Calculations on N on C's site next to P on Si's site in 4H-SiC (P63mc) (4H polytype, charge 0, Cs symmetry, local vibrational mode: the 2nd highest of 3, mostly of atoms other than the defect's P and N, in a phonon gap) with DFT (r2SCAN) yield a fractional contribution to the mode kinetic energy from a Si neighbour 2.51 Å away from the P of the defect of 0.03.
With optB88-vdW//rev-vdW-DF2, we obtain for the reaction Al(CH3)3* → Al(CH3)2* + CH3* on Al-terminated θ-CuAl2(001) precovered with 6.8 I per nm² (1.46 nm² cell) (remark: this method puts whole depositions too far uphill; the surface itself rearranges) a reaction energy E_rxn, non-interacting separate adsorbates of -0.09 eV.
Calculations on the band of the Al-O stretch of O bonded to Al and two Zn (mixed with the skeletal bend at Zn bonded to four O; one mode per cell) at the reacting site before the step O-AlCl2* + H2O → O-AlCl(OH)* + HCl (earlier: AlCl3 monomer binds at O-H and loses Cl as HCl) on amorphous InGaZnO4 with 6.9 OH per nm² (1.2 nm² cell) with DFT-PBEsol (remark: not checked against measurements; one small patch, and a learned potential made the glass; rough, from few k-points) yield an integrated IR absorption intensity per cell, summed over both in-plane polarisations of 360 km/mol.
With r2SCAN ΔSCF on r2SCAN+rVV10 geometries, we obtain for a Sb atom (in a molecule with no bond to the surface; bonded to 3 O) of intact adsorbed Sb(OEt)3 on low-cristobalite SiO2 (101) facet terminated by single silanols at 4.9/nm² (coverage 0.61 per nm²) (remark: its lab check passed, but had no case like this; its calibration, in a metal, may not carry over; less sure, as electrons probably drifted into a level that the hole pulls down) a binding energy E_b of the antimony 3d5/2 level with respect to the vacuum level of the surface without adsorbates (calibrated to one measured line) of 535.92 eV.
With hybrid DFT (HSE06), we obtain for a pair made of a Ti-for-Hf substitution and a N-for-O substitution (Ti_Hf–N_O) in monoclinic HfO2 (charge +2, spin 1/2, on the O site with 3 Hf at a mean 2.08 Å, about C1 symmetry, nucleus: Hf with 7 O at 2.06 to 2.26 Å, 3.1 Å from the atom with the most spin) a net spin within the atom's Voronoi cell of 0.006 electrons, a site-projected net spin of p character (PAW sphere) of 0.001 electrons and a N_d↑ − N_d↓ in the atom's PAW sphere of 0.004 electrons.
With PBE0-D3(BJ)/SMD//B3LYP-D4, we obtain for HF2⁻-induced rupture of the Si–Si bond in the model SiGe cluster SiF3-Si(SiH3)2GeH3 in water (3 further explicit waters, etchant at 1 mol/L, associative path) (remark: this method missed its lab check; in ωB97M-V/SMD it lies below a neighboring minimum, so is no barrier from that side) a ΔG(TS4) vs. separated reactants (H transfer, 25 °C) of -3.5 kJ/mol.
Calculations on ZnEt2 adsorbed on bare β-Si3N4(10-10) (coverage 0.76 per nm², intact) with ωB97M-V//r2SCAN+rVV10 (remark: not checked against measurements; at best metastable, as a reacted form is lower in r2SCAN+rVV10) yield an adsorption energy (negative if bound) of -1.55 eV.
With HSE06 on r2SCAN geometries, we obtain for an O atom (bonded to 3 Ga; 3.04 Å from the defect) at an O vacancy (charge 0; the missing O was bonded to 2 In and 2 Ga; nearest metals Ga at 1.5 Å, In at 1.8 Å, In at 2.2 Å, Ga at 2.5 Å and Ga at 3.7 Å) in amorphous In-Ga mixed oxide with a molar In-to-Ga ratio of 1:2 (remark: such values missed their lab check; a learned potential made the glass) a ¹⁷O NMR quadrupolar coupling parameter C_Q of 5.52 MHz.
Calculations on an O atom (of a hydroxyl; neighbours Zn at 1.99 Å (which has 4 O), In at 2.16 Å (6 O), Ga at 2.30 Å (5 O); H at 0.973 Å; 0.97 Å from the defect) at interstitial H (charge +1; as a hydroxyl; nearest metals Zn at 2.5 Å, In at 2.7 Å, Ga at 2.8 Å, Ga at 3.0 Å and In at 3.1 Å) in amorphous In-Ga-Zn oxide (In:Ga:Zn = 3:1:2) with r2SCAN with half a core hole (remark: such values missed their lab check; a learned potential made the glass; the structure isn't a minimum in HSE06) yield a shift in the O K-edge absorption threshold with respect to the same atom without the defect of 2.45 eV and an O K-edge XANES centroid shift (same atom, with defect minus without) of 1.08 eV.
Calculations on Ir(EtCp)(CO)2 adsorbed on Ir(111) precovered with 5.6 NH per nm² (1.61 nm² cell) with r2SCAN+rVV10//rev-vdW-DF2 (remark: the same calculation in rev-vdW-DF2 missed its lab check on clean surfaces; the layer rearranges into a higher form than its reference, and a lower one may exist; an adsorbate's ring lies on the surface, and has nearly left its metal; the layer has a lower arrangement that the search missed; the search may have missed a lower arrangement of the layer) yield an adsorption energy E_ads (negative = bound) of -3.30 eV and an adsorption energy relative to that on the clean surface (positive = destabilized) of 0.91 eV.
Calculations on an O atom (in C4H10O2Sb; bonded to C and Sb; accepting an H bond from O; one of 2 alike) of the adsorbed product of the step O-H* + Sb(OEt)3 → O-Sb(OEt)2* + EtOH on hydroxyl-terminated α-Al2O3(0001) at a bridging OH coverage of 15.3 nm⁻² (coverage 0.73 per nm²) with HSE06 ΔSCF on r2SCAN+rVV10 geometries (remark: not checked against measurements; the product may have lower forms; less sure, as electrons probably drifted into a level that the hole pulls down) yield a core-level O 1s binding-energy shift (relative to O bonded to C and Sb in gaseous Sb(OEt)3) of -1.59 eV.
Calculations on adsorbed atomic O on the (110) surface of RuAl (Pm-3m) (unreconstructed, with the step along [1-11], on the vicinal (5 4 -1) surface with terraces 10.9 Å wide, one O per 10.3 Å of step, with O at the step, bonded to 1 Al of the step's edge, 1 Al of the terrace and 1 Ru of the step's edge) with DFT-PBEsol (remark: converged only to about 0.04 eV) yield a change in work function (Φ − Φ_clean) of 0.15 eV.